Calculated properties

* reaction Rh(Me-amd)(CO)2* → Rh(CO)2* + Me-amd* on Rh(111) precovered with 23.5 B per nm², 1.57 nm² cell, Me-amd: N,N'-dimethylacetamidinate: rev-vdW-DF2 (remark: the layer has a lower arrangement that the search missed; the surface itself rearranges; the search may have missed a lower arrangement of the layer; DFT didn't follow the whole path) Rh-N bond length in the transition state (breaking bond) 2.22 Å, imaginary frequency of the transition state (magnitude, rigid slab) 17 cm-1, net adsorbate charge at the transition state from Bader analysis -2.23 e, ZPE(TS) − ZPE(reactant state) -0.01 eV